{"compound": "Nb2WCrC2", "space_group": "P4mm", "system": "neutral point defect Nb_{W}, 24-atom simulation cell", "method": "r²SCAN", "avg. 1NN radial relaxation around the defect (+ outward, − inward) [Å]": 0.031, "largest atomic shift in the host crystal [Å]": 0.033}
{"compound": "MgY4Ga3", "space_group": "P4/mmm", "system": "neutral Mg vacancy, 32-atom cell", "method": "r²SCAN", "avg. 1NN radial relaxation around the defect (+ outward, − inward) [Å]": -0.118, "largest atomic shift in the host crystal [Å]": 0.118}
{"compound": "YRh2PdGa4", "space_group": "R-3m", "system": "neutral point defect V_{Ga} (10-fold site), 32-atom simulation cell", "method": "r²SCAN", "avg. 1NN radial relaxation around the defect (+ outward, − inward) [Å]": -0.026, "largest atomic shift in the host crystal [Å]": 0.072}
{"compound": "Pt2Cu3Zn3", "space_group": "Pmmm", "system": "neutral Cu vacancy (next to 2 Cu, 4 Pt and 6 Zn), 32-atom cell", "method": "r²SCAN", "avg. 1NN radial relaxation around the defect (+ outward, − inward) [Å]": -0.026, "largest atomic shift in the host crystal [Å]": 0.084}
{"compound": "Zr3Nb3C2N4", "space_group": "P4mm", "system": "neutral point defect Nb_{Zr} (site 1 of 3), 48-atom simulation cell", "method": "r²SCAN", "avg. 1NN radial relaxation around the defect (+ outward, − inward) [Å]": 0.008, "largest atomic shift in the host crystal [Å]": 0.048}
{"compound": "Ca2Rh3NiGa4", "space_group": "P-4m2", "system": "neutral point defect Ga_{Rh} (4-fold site), 30-atom simulation cell", "method": "r²SCAN", "avg. 1NN radial relaxation around the defect (+ outward, − inward) [Å]": 0.055, "largest atomic shift in the host crystal [Å]": 0.064}
{"compound": "LiNbO3-type LiReO3", "system": "neutral point defect V_{Re}, 40-atom simulation cell", "method": "r²SCAN", "avg. 1NN radial relaxation around the defect (+ outward, − inward) [Å]": 0.181, "largest atomic shift in the host crystal [Å]": 1.376}
{"compound": "In4Ga3Sb7", "space_group": "I-4m2", "system": "neutral point defect V_{In} (site 2 of 2), 28-atom simulation cell", "method": "r²SCAN", "avg. 1NN radial relaxation around the defect (+ outward, − inward) [Å]": -0.377, "largest atomic shift in the host crystal [Å]": 0.403}
{"compound": "CrNi9Cu2", "space_group": "P4/mmm", "system": "neutral point defect Ni_{Cr}, 48-atom simulation cell", "method": "r²SCAN", "avg. 1NN radial relaxation around the defect (+ outward, − inward) [Å]": -0.014, "largest atomic shift in the host crystal [Å]": 0.018}
{"compound": "Li2MgMnF6", "space_group": "R3", "system": "neutral point defect V_{Mg}, 40-atom simulation cell", "method": "r²SCAN", "avg. 1NN radial relaxation around the defect (+ outward, − inward) [Å]": 0.181, "largest atomic shift in the host crystal [Å]": 0.380}
{"compound": "Sc6SbAs3S2", "space_group": "P-1", "system": "neutral point defect V_{As} (site 1 of 2), 36-atom simulation cell", "method": "r²SCAN", "avg. 1NN radial relaxation around the defect (+ outward, − inward) [Å]": 0.040, "largest atomic shift in the host crystal [Å]": 0.115}
{"compound": "Hf3Nb4C2N5", "space_group": "Cm", "system": "neutral point defect V_{Hf} (site 2 of 3), 42-atom simulation cell", "method": "r²SCAN", "avg. 1NN radial relaxation around the defect (+ outward, − inward) [Å]": 0.087, "largest atomic shift in the host crystal [Å]": 0.197}
{"compound": "ZrPd14Sn", "space_group": "P4/mmm", "system": "neutral point defect V_{Pd} (site 1 of 5), 32-atom simulation cell", "method": "r²SCAN", "avg. 1NN radial relaxation around the defect (+ outward, − inward) [Å]": -0.029, "largest atomic shift in the host crystal [Å]": 0.038}
{"compound": "Y2TiPt3Al4", "space_group": "P-4m2", "system": "neutral point defect Y_{Pt} (5-fold site), 30-atom simulation cell", "method": "r²SCAN", "avg. 1NN radial relaxation around the defect (+ outward, − inward) [Å]": 0.308, "largest atomic shift in the host crystal [Å]": 0.450}
{"compound": "Ir2AuZn4", "space_group": "Cmmm", "system": "neutral Au vacancy, 28-atom cell", "method": "r²SCAN", "avg. 1NN radial relaxation around the defect (+ outward, − inward) [Å]": -0.076, "largest atomic shift in the host crystal [Å]": 0.134}
{"compound": "Sr3ScTi2O9", "space_group": "P-3m1", "system": "neutral point defect V_{Sr} (site 1 of 2), 30-atom simulation cell", "method": "r²SCAN", "avg. 1NN radial relaxation around the defect (+ outward, − inward) [Å]": 0.044, "largest atomic shift in the host crystal [Å]": 0.109}
{"compound": "TaPd5Zn4", "space_group": "P4/mmm", "system": "neutral Zn vacancy (site 1 of 2), 40-atom cell", "method": "r²SCAN", "remark": "doubtful: the cell, or its vacuum, may be too small for this result", "avg. 1NN radial relaxation around the defect (+ outward, − inward) [Å]": -0.033}
{"compound": "MnRuCoGa", "space_group": "F-43m", "system": "neutral point defect Co_{Mn}, 32-atom simulation cell", "method": "r²SCAN", "avg. 1NN radial relaxation around the defect (+ outward, − inward) [Å]": -0.024, "largest atomic shift in the host crystal [Å]": 0.040}
{"compound": "Ta6W5Ru", "space_group": "Immm", "system": "neutral point defect V_{W} (site 1 of 3), 24-atom simulation cell", "method": "r²SCAN", "avg. 1NN radial relaxation around the defect (+ outward, − inward) [Å]": -0.059, "largest atomic shift in the host crystal [Å]": 0.068}
{"compound": "ScAl2N3", "space_group": "P3m1", "system": "neutral point defect V_{Al} (site 1 of 4), 48-atom simulation cell", "method": "PBEsol", "avg. 1NN radial relaxation around the defect (+ outward, − inward) [Å]": 0.306, "largest atomic shift in the host crystal [Å]": 0.366}
{"compound": "ZrSnS4", "space_group": "C2/m", "system": "neutral S vacancy (next to 2 Sn and 1 Zr), 36-atom cell", "method": "r²SCAN+D3(BJ)", "avg. 1NN radial relaxation around the defect (+ outward, − inward) [Å]": 0.280, "largest atomic shift in the host crystal [Å]": 0.304}
{"compound": "WMo2SnS8", "space_group": "P3m1", "system": "neutral point defect S_{Mo} (site 1 of 2), 36-atom simulation cell", "method": "rVV10", "avg. 1NN radial relaxation around the defect (+ outward, − inward) [Å]": 0.091, "largest atomic shift in the host crystal [Å]": 0.140}
{"compound": "Ti3Ag4", "space_group": "I4/mmm", "system": "neutral point defect V_{Ti} (next to 6 Ag and 8 Ti), 35-atom simulation cell", "method": "r²SCAN", "remark": "doubtful", "avg. 1NN radial relaxation around the defect (+ outward, − inward) [Å]": -0.037, "largest atomic shift in the host crystal [Å]": 0.231}
{"compound": "BaSr2CaSe4", "space_group": "P2/m", "system": "neutral Se vacancy (next to 2 Ba, 1 Ca and 3 Sr), 32-atom cell", "method": "r²SCAN", "avg. 1NN radial relaxation around the defect (+ outward, − inward) [Å]": -0.023, "largest atomic shift in the host crystal [Å]": 0.092}